Calculated properties

a-SiO2 with a surface OH coverage of 4.1 per nm², reaction [CH3O3S]* + HfCl4 → Cl* + [CH3O3S]HfCl3 at a full inhibitor layer of methanesulfonic acid (bound by MeSO3H + OH* → CH3SO3* + H2O; 3.4 per nm²), less one molecule per cell,, in-plane cell area 1.45 nm² by rev-vdW-DF2//r²SCAN+rVV10 (remark: not checked against measurements; an unconfirmed saddle; one patch of a glass that a learned potential made; the slab has a lower form) => transition-state energy relative to the separated reactants 0.07 eV, activation barrier relative to the adsorbed state 0.97 eV
a-Al2O3 with a surface OH coverage of 7.2 per nm², reaction O-H* + Mo(NMe2)4 → O-Mo(NMe2)3* + HNMe2 (Mo(NMe2)4 = tetrakis(dimethylamido)molybdenum) at a full inhibitor layer of aniline (bound by aniline + OH* → C6H6N* + H2O; 4.5 per nm²), in-plane cell area 1.11 nm² by HSE06-D3(BJ)//r²SCAN+rVV10 (remark: not checked against measurements; from a constrained structure, not a true saddle; its electronic state is in doubt; one patch of a glass that a learned potential made; other bonds change too; the slab has a lower form) => transition-state energy relative to the separated reactants 10.70 eV, activation barrier relative to the adsorbed state 11.41 eV, change in transition-state energy on inhibition, inhibited minus uninhibited, most favourable site on each surface 11.72 eV
bare Ru(0001), reaction RuCpEt(CO)2 → C9H9O2Ru* + H* (by C-H scission; RuCpEt(CO)2 = dicarbonyl(cyclopentadienyl)(ethyl)ruthenium) at a full inhibitor layer of aniline (bound by aniline → C6H6N* + ½ H2; 1.9 per nm²), 1.57 nm² cell by optB88-vdW//r²SCAN+rVV10 (remark: not checked against measurements; a higher saddle may lie on the way; an unconfirmed saddle) => transition-state energy relative to the separated reactants -0.85 eV, activation barrier relative to the adsorbed state 0.59 eV, change in transition-state energy on inhibition, inhibited minus uninhibited, most favourable site on each surface 1.38 eV
bare tungsten(110), reaction Hf(NMe2)4 → Hf(NMe2)3* + NMe2* (Hf(NMe2)4 = tetrakis(dimethylamido)hafnium) at a full inhibitor layer of iodoethane (bound by EtI → C2H4* + I* + ½ H2; 2.7 per nm²), less one molecule per cell,, in-plane cell area 1.48 nm² by optB88-vdW//r²SCAN+rVV10 (remark: not checked against measurements; from a constrained structure, not a true saddle; the inhibitors move aside, over an unknown barrier; the reference layer relaxed to a lower form) => transition-state energy relative to the separated reactants -0.11 eV, activation barrier relative to the adsorbed state 1.00 eV, change in transition-state energy on inhibition, inhibited minus uninhibited, most favourable site on each surface 2.85 eV
a-HfO2 with a surface OH coverage of 6.7 per nm², reaction HfCl4 → HfCl3* + Cl* at a full inhibitor layer of (dimethylamino)trimethylsilane (bound by SiMe3(NMe2) + H* → SiC3H9* + C2H7N; 2.5 per nm²), in-plane cell area 1.19 nm² by HSE06-D3(BJ)//r²SCAN+rVV10 (remark: not checked against measurements; a higher saddle may lie on the way; from a constrained structure, not a true saddle; one patch of a glass that a learned potential made) => transition-state energy relative to the separated reactants -1.27 eV, activation barrier relative to the adsorbed state 0.23 eV, change in transition-state energy on inhibition, inhibited minus uninhibited, most favourable site on each surface 1.10 eV
bare TiN(100), reaction Ru(dmbd)(CO)3 → Ru(dmbd)(CO)2* + CO* (Ru(dmbd)(CO)3 = tricarbonyl(2,3-dimethylbutadiene)ruthenium) at a full inhibitor layer of pyridine (bound by pyridine → C5H4N* + ½ H2; 4.5 per nm²), less one molecule per cell,, 1.78 nm² cell by r²SCAN+rVV10 (remark: not checked against measurements) => transition-state energy relative to the separated reactants 1.05 eV, change in transition-state energy on inhibition, inhibited minus uninhibited, most favourable site on each surface 2.04 eV, adsorbed-product state energy with respect to the isolated reactants 0.14 eV
amorphous Si3N4 surface with 4.3 NH2 nm⁻² and 4.3 NH nm⁻², reaction N-H* + Ru(tmm)(CO)3 → N-Ru(CO)3(tmm·H)* (Ru(tmm)(CO)3 = tricarbonyl(trimethylenemethane)ruthenium) at a full inhibitor layer of dichlorodimethylsilane (bound by SiMe2Cl2 + H* → SiC2H6Cl* + HCl; 2.6 per nm²), less one molecule per cell,, in-plane cell area 1.16 nm² by r²SCAN+rVV10 (remark: not checked against measurements; from a constrained structure, not a true saddle; its edge-sharing tetrahedra may be unusually reactive; one patch of a glass that a learned potential made; the slab has a lower form; the true top may be higher) => transition-state energy relative to the separated reactants 0.60 eV, activation barrier relative to the adsorbed state 1.19 eV, change in transition-state energy on inhibition, inhibited minus uninhibited, most favourable site on each surface 0.22 eV